formula; space group; theory; bulk modulus [GPa]
AgK5O2Te; P4/mmm; r2SCAN+rVV10; 26
Na3AuO2; P42/mnm; r2SCAN; 44
NiP4Si3; I-42m; r2SCAN; 116
Br8Fe7O18Sb10; P-1; r2SCAN+U+rVV10; 32
Ge4Rh; P3_121; r2SCAN; 109
C14 NdOs2; -; r2SCAN; 205
LaS3Sc; Pnma; r2SCAN; 79
InScY6; P4/mmm; r2SCAN; 46